Within a mean-field microkinetic model on RPBE//rev-vdW-DF2 (worse than guessing on published processes), thermal ALD of MoSi2 on Mo/Si-terminated tetragonal MoSi2(110) from MoF5, then SiH2I2 (doses: 10 Pa for 2 s then 100 Pa for 10 s, with 5 s purges) (remark: this model missed its lab check; growth from the precursor alone may be false; some by-products' volatility is assumed; no growth of MoSi2; that may be false, as this functional puts deposition too far uphill; the amount may depend on the film's assumed reach; a gap in growth may be false, as a full layer can jam in the model) is found to have a net growth per cycle (GPC) of Mo at 200 °C of 0.00 atoms/nm² and a net growth per cycle (GPC) of Si at 200 °C of 0.00 atoms/nm².
Within a mean-field microkinetic model on r2SCAN+rVV10//rev-vdW-DF2 (worse than guessing on published processes), thermal ALD of Mo on Mo(110) from MoOF4, then SiH(CH3)3 (doses: 10 Pa for 2 s then 100 Pa for 10 s, with 5 s purges) (remark: this model missed its lab check; saturation is unsure, as dense layers rebuild the surface; no growth of Mo, with solid C favoured; that may be false, as this functional puts deposition too far uphill; the cycles swing, perhaps falsely, and their mean is taken) is found to have a net growth per cycle (GPC) of Mo at 400 °C of 0.13 atoms/nm².
a thermal ALD process for Mo2N with a MoBr4 dose, then a N2H4 dose, on Mo/N-terminated β-Mo2N(001) (doses: 10 Pa for 2 s then 100 Pa for 10 s, with 5 s purges) was studied in a mean-field microkinetic model on RPBE//rev-vdW-DF2 (worse than guessing on published processes) (remark: this model missed its lab check; the model lacks some of a nitride's states, so a lack of growth may be false; growth from the precursor alone may be false; saturation is unsure, as dense layers rebuild the surface; no growth of Mo2N; that may be false, as this functional puts deposition too far uphill), where its net growth per cycle (GPC) of Mo at 400 °C equals 0.00 atoms/nm² and its net growth per cycle (GPC) of N at 400 °C equals 0.00 atoms/nm².
Within a mean-field microkinetic model on r2SCAN+rVV10//rev-vdW-DF2 (worse than guessing on published processes), thermal ALD of Mo5Si3 on Si-terminated Mo5Si3(110) by sequential exposure to Mo((CH3)3CN)2(N(CH3)2)2 and then SiH4 (doses: 10 Pa for 2 s then 100 Pa for 10 s, with 5 s purges) (remark: this model missed its lab check; growth from the precursor alone may be false; the model has no sink for the precursor's carbon, so any that stays limits growth; saturation is unsure, as dense layers rebuild the surface; no growth of Mo5Si3, with solid Si3N4 favoured; that may be false, as this functional puts deposition too far uphill; not yet steady) is found to have a net growth per cycle (GPC) of Mo at 300 °C of 0.0092 atoms/nm² and a net growth per cycle (GPC) of Si at 300 °C of 0.018 atoms/nm².